DFT results

| formula | symmetry | case | functional | remark | result |
|---|---|---|---|---|---|
| α-Al2O3 | R-3c | Ru on Al's site | HSE06 | further charges may be stable | emission FWHM at room temperature for hole capture in charge state -1 0.76 eV |
| 3C-SiC | - | substitutional Nb on the Si site | r²SCAN with HSE06 band edges | further charges may be stable | emission FWHM at room temperature for hole capture in charge state 0 0.39 eV |
| orthorhombic ZnSiN$_2$ | - | antisite Zn on the Si sublattice | r²SCAN with HSE06 band edges | further charges may be stable | PL FWHM (300 K, electron capture, initial charge -1) 0.42 eV |
| corundum-type In$_2$O$_3$ | - | O interstitial | r²SCAN with HSE06 band edges | - | PL FWHM (300 K, electron capture, initial charge +1) 0.61 eV |
| Cs$_3$Pr$_2$PmS$_6$ (cesium praseodymium promethium sulfide) | C2/m, #12 | S vacancy, atomic position 4i: 0.23, 0, 0.69 | r²SCAN+rVV10 with HSE06 band edges | further charges may be stable | emission FWHM at room temperature for hole capture in charge state +1 0.44 eV |
| β-Ga$_2$O$_3$ | - | Ga vacancy, atomic position 4i: 0.09, 0, 0.29 | r²SCAN with HSE06 band edges | further charges may be stable | PL FWHM (300 K, electron capture, initial charge -2) 0.66 eV |
| zircon-type CeSiO$_4$ | - | substitutional Al on the Si site | r²SCAN with HSE06 band edges | - | PL FWHM (300 K, electron capture, initial charge 0) 0.54 eV |
| CaAl2Si2-type BaCd2As2 | P-3m1 | Cd on As's site | r²SCAN+rVV10 with HSE06 band edges | further charges may be stable | PL FWHM (300 K, electron capture, initial charge +2) 0.25 eV |
| yttrium aluminium monoclinic (Y$_4$Al$_2$O$_9$) | - | Y interstitial | r²SCAN with HSE06 band edges | - | emission FWHM at room temperature for hole capture in charge state +2 0.73 eV |
| type-II clathrate Ge | Fd-3m | Ge vacancy, site 8a at 0.12 0.12 0.12 | r²SCAN with HSE06 band edges | In silicon so small a cell misses the pairing of the vacancy's bonds, so +1 comes out stable, which it isn't, and in r2SCAN the levels were 0.4 eV off | PL FWHM (300 K, electron capture, initial charge +1) 0.29 eV |
| BaSr$_2$MgSi$_2$O$_8$ | P$\bar{3}$m1, #164 | Ba vacancy | r²SCAN with HSE06 band edges | further charges may be stable | PL FWHM (300 K, electron capture, initial charge -1) 0.79 eV |
| Ba$_2$CaTe$_3$ (barium calcium telluride) | P$\bar{3}$m1, #164 | substitutional N on the Te site, 2d site at (1/3, 2/3, 0.86) | r²SCAN+rVV10 with HSE06 band edges | - | PL FWHM (300 K, electron capture, initial charge 0) 0.43 eV |
| Ba$_2$GeS$_4$ | Pnma, #62 | substitutional Fe on the Ge site | r²SCAN+rVV10 with HSE06 band edges | The perfect crystal gains by a distortion that a defect or a carrier set off in another calculation, so it is probably unstable at 0 K, and these numbers are for the undistorted form | PL FWHM (300 K, electron capture, initial charge 0) 0.42 eV |
| NbOF$_3$ | Cmcm, #63 | Nb interstitial | r²SCAN+rVV10 with HSE06 band edges | further charges may be stable | emission FWHM at room temperature for hole capture in charge state +4 0.75 eV |
| Ca$_6$Bi$_2$AsP | P2$_1$/c, #14 | substitutional O on the Bi site | r²SCAN+rVV10 with HSE06 band edges | - | emission FWHM at room temperature for hole capture in charge state 0 0.41 eV |
| Bi$_{25}$GaO$_{39}$ (bismuth gallium oxide) | P1, #1 | O vacancy, site 1a: 0.97 0.59 0.1 | r²SCAN with HSE06 band edges | further charges may be stable | emission FWHM at room temperature for hole capture in charge state 0 0.55 eV |